[r2SCAN+rVV10] PtP2O6F2 in P-3, trigonal, (01-13) surface, F-terminated, with half a plane of O, P, O, O, F, Pt and O beneath, from the bulk band edges: electron affinity = 5.01 eV
[r2SCAN] AgAs3O8 in C2/m, (001) surface, ending in half a plane of Ag over O: computed gap at face = 1.08 eV
[r2SCAN with HSE06 band edges] Ga5As3S3 in Pmm2, C on As's site, site 1c at 0.5 0 0.26, in the growth that favours it most: formation energy with Fermi level at valence band top (charge 0) = 2.42 eV, formation energy with Fermi level at valence band top (charge -1) = 2.45 eV
[r2SCAN] cuprostibite (dicopper antimonide), Vac_Cu⁰, 2c site (0.25, 0.25, 0.27), under Cu-rich conditions: formation energy = -0.04 eV
[r2SCAN] Sr2MgH6 in P-3m1, trigonal, (01-11) surface, terminated by 2 H, with H beneath, from the bulk band edges: electron affinity = 1.73 eV
[HSE06] monoclinic perovskite bismuth scandium oxide, (110) surface, terminated by half a plane of Sc, with O beneath, from the bulk band edges: electron affinity = 1.93 eV
[HSE06] SrRh2O4 in Pmmn, (011) surface, ending in half a plane of O over Sr, from the bulk band edges: ionization potential = 5.47 eV
[r2SCAN] Sr16Cu8O23 in P-1, triclinic, (010) surface, terminated by O (out of SrO), with Cu, Sr (out of SrO), O (out of SrO), O, Sr, O, Sr (out of SrO) and Cu beneath: surface energy = 1.28 J/m²